formula	symmetry	system	method	remark	calculated energy band gap [eV]
AsFCl2	Cm	at 1 GPa	PBEsol+D3(BJ)	-	3.18
OsO4	I-42m	at 1 GPa	DFT-LDA	-	3.28
MnP-type molybdenum monoarsenide	-	+4.5% shear deformation between [001] and [010]	hybrid DFT (HSE06)	-	0.00
Mn$_{4}$Co$_{2}$SnSi	P-4m2	-	DFT (r2SCAN)	-	0.00
TiSiGe	Amm2	+1.5% biaxial strain parallel to (010)	HISS	-	0.00
In$_{3}$AlSbP$_{2}$As	Ima2	+1% biaxial strain parallel to (001)	DFT (r2SCAN)	-	0.42
HfTi$_{2}$PtSe$_{8}$	P2/m	+1.2% shear deformation between [100] and [010]	rev-vdW-DF2	-	0.00
BaSrY$_{2}$O$_{5}$	P-1	+1.5% biaxial strain parallel to (001)	HSEsol	-	4.53
MgAl$_{2}$TiO$_{6}$	P-3m1	-	vdW-DF-C09	doubtful: the gap is so narrow that the bands may be crossed or inverted	0.02
Li$_{2}$HgGeS$_{2}$Se$_{2}$	Fmm2	+2% biaxial strain parallel to (001)	GW (G0W0 from HSE06)	-	2.64
CsCuBr$_{2}$	P4/nmm	-	HSE12s	-	3.13
Pb$_{4}$HgSe$_{5}$	R-3m	-	DFT (PBEsol)	-	0.29